Computed values

Crystal  Symmetry  System  Method  Remark  Result  observed
rhombohedral Ca$_3$MoO$_6$  R3, rhombohedral  -  GGA-PBEsol  -  B$_0$ 113 GPa  -
rhombohedral HgZn$_3$S$_2$Te$_2$  R3m, rhombohedral  -  GGA-PBEsol  -  cell volume per atom 24.8 A^3/atom  -
CdSe  P63/mmc  -  GGA-PBEsol  -  formation energy -0.44 eV atom⁻¹  CdSe (α (hexagonal), P63mc): formation enthalpy = -136 kJ/mol (298 K)
tetragonal MoSi$_2$C$_3$  I$\bar{4}$m2, tetragonal  -  GGA-PBEsol  -  product of resistivity and electron mean free path in the ab plane 10.84 10⁻¹⁶ Ω m²; c-axis resistivity–mean free path product 24.19 10⁻¹⁶ Ω m²; Poisson's ratio (Hill) 0.329; longitudinal acoustic velocity (polycrystalline average) 8.449 km s⁻¹; polycrystalline transverse sound velocity 4.266 km s⁻¹; Debye temperature Θ$_D$ from the average sound velocity 637.0 K  -
trigonal tellurium (Te)  P3$_1$21, trigonal  -  r²SCAN  -  calculated band gap E$_g$ 0.49 eV  band gap = 0.33 eV (0 K)
monoclinic Mg$_2$Rh  C2/c, monoclinic  -  HISS  -  density of states within about 0.2 eV of the Fermi energy 0.328 states/eV per atom  -
SrPdCd4  P-6m2  -  vdW-DF-cx  -  density of states within about 0.2 eV of the Fermi energy 0.515 states/eV per atom  -
Ge  P43212  +2.25% shear strain between [110] and [001]  HSE06  -  calculated min. direct gap 0.950 eV; energy difference ΔE with respect to the unstrained lattice 1.836 meV/atom; shear stress 1.261 GPa  -
trigonal HfSn$_4$S$_3$Se$_7$  P3m1, trigonal  -  rVV10  -  formation energy -0.54 eV atom⁻¹  -
CuHg2AlSe4  I-42m  -  HSE06  -  calculated min. direct gap 0.903 eV  -
Sr2AgGa  Amm2  -  MACE-MPA-0 (machine-learned potential)  doubtful: it relaxed to a cell whose proportions differ from the given one's by over 8%  cell volume per atom 31.6 A^3/atom  -
AuMg3Zn2  Amm2  -  HSE06  -  density of states within about 0.2 eV of the Fermi energy 0.199 states/eV per atom  -
cubic perovskite SrNbO$_3$  Pm$\bar{3}$m, cubic  -  HSE06  -  calculated band gap E$_g$ 0.00 eV  -
orthorhombic Be$_2$PdO$_4$  Cmmm, orthorhombic  -  LDA  -  cell volume per atom 8.1 A^3/atom  -
Rh2PdZn3  P4/mmm  -  HSE12s  -  lowest optical phonon frequency at Γ (imaginary shown as negative) 102.5 cm⁻¹  -
cubic ScAgCuAl  F$\bar{4}$3m, cubic  -  HSEsol  -  density of states within about 0.2 eV of the Fermi energy 0.294 states/eV per atom; average electron speed at the Fermi level 7.282 10⁵ m/s; G$_{Hill}$ 42.18 GPa; VRH Young's modulus 112.4 GPa; elastic stiffness constant C$_{11}$ 142.4 GPa; elastic stiffness constant C$_{12}$ 96.15 GPa  -